The Li_Cd defect in chalcopyrite cadmium tin phosphide was studied in r2SCAN+rVV10 with HSE06 band edges, where its acceptor level (0/−) above Ev equals 0.03 eV and its acceptor level (0/−) below Ec equals 1.17 eV. Within r2SCAN with HSE06 band edges, the Mg_Y defect in YAl7N8 (Cm) (defect formation energy minimized over growth conditions) (remark: further charges may be stable; Its formation energy is below zero at every Fermi level, so either the crystal takes up this defect in bulk, or a competing phase that would limit it isn't listed) is found to have a defect formation energy ΔHD,q (q = 0, EF = EV) of -0.21 eV and a defect formation energy ΔHD,q (q = -1, EF = EV) of 0.68 eV. Within r2SCAN+rVV10 with HSE06 band edges, the O_I defect in alpha-beryllium iodide (Ibam) (remark: further charges may be stable) is found to have a zero-phonon line energy E_ZPL for capture of an electron by the defect with charge 0 of 2.92 eV, a relaxation energy for electron capture in charge state 0 of 0.97 eV, a mean phonon energy Eph for capture of an electron by the 0 charge state of 49 meV, a lower limit of the Huang-Rhys parameter for electron capture at q = 0 of 19.9, a classical nonradiative multiphonon (NMP) barrier for electron capture in charge state 0 of 0.98 eV and an emission maximum assuming radiative electron capture by a center of charge 0 of 1.95 eV. A dilute As impurity in Cr5Ge3 (I4/mcm) was studied in r2SCAN (remark: it replaces Ge), where its heat of solution ΔH_sol at the solubility limit equals 0.46 eV and its solute relaxation volume equals 2.1 Å³ per solute atom. The (Si_Hf–Al_Zr) defect complex in ordered Hf0.5Zr0.5O2 (Pc) (ordered alloy) was studied in r2SCAN, where its acceptor level (0/−) above Ev equals 0.43 eV. ordered Ba0.8Sr0.2O (I4/m) was studied in r2SCAN, where its cell volume per atom equals 20.5 Å³/atom. Within r2SCAN, the (10-10) surface of YRh5 (P6/mmm) (ending in Rh over 2 Rh) is found to have a work function of 5.34 eV. a (111)-oriented Sr3Ir2C surface (C2/c) (Sr-terminated, with Sr and Sr beneath) was studied in r2SCAN, where its isotropic surface stress f (tensile positive) equals 2.2 N/m. a (114)-oriented La4ZnGa3 surface (I4/mmm) (La4ZnGa3-terminated, with La4ZnGa3 beneath) was studied in r2SCAN, where its displacement of surface gallium atoms away from the middle of the slab equals -0.03 angstrom, its displacement of surface lanthanum atoms away from the middle of the slab equals 0.03 angstrom and its displacement of surface zinc atoms away from the middle of the slab equals -0.11 angstrom. Within r2SCAN+rVV10 with HSE06 band edges, the V_Te defect in TlLuTe2 (R-3m) (remark: further charges may be stable) is found to have an emission linewidth at 300 K for electron capture by the +1 charge state of 0.30 eV. Within r2SCAN, the (010) surface of omeiite (OsAs2) (Pnnm) (ending in As over Os) is found to have an E − E_VBM of occupied surface states of 0.29 eV, an E_CBM − ESS (lowest unoccupied surface state) of 0.12 eV and an isotropic surface stress f (tensile positive) of 0.9 N/m. The (001) surface of YCuS2 (P212121) (ending in S over YCu) was studied in r2SCAN, where its isotropic surface stress f (tensile positive) equals 1.1 N/m.